Calculated properties

LAK with a full core hole on r2SCAN geometries predicts that an O atom (neighbours Ga at 1.80 Å (which has 4 O), In at 2.06 Å (5 O), Zn at 2.19 Å (5 O)) in reduced-density amorphous InGaZnO4 (ρ = 5.24 g cm⁻³) (defect-free quenched configuration #5, spectral broadening 1 eV, measured ZnO peak used as the energy calibration standard) (remark: not checked against measurements; a learned potential made the glass) has a X-ray absorption cross-section σ at O K-edge peak 1 of 3 of 1.00 Mb, a maximum cross-section σ_max of O K-edge absorption peak 2 of 3 of 0.73 Mb and a photoabsorption cross-section σ at the 3rd of 3 O K-edge peaks of 0.49 Mb.